Calculated properties

Calculations on monoclinic Ca<sub>4</sub>TaNbN<sub>6</sub> [C2, monoclinic] with mBEEF yield a volume per atom of 13 Å³/atom.

With DFT (PBEsol), we obtain for rhombohedral RaSrSe<sub>2</sub> [R-3m, rhombohedral] a static relative permittivity of 13.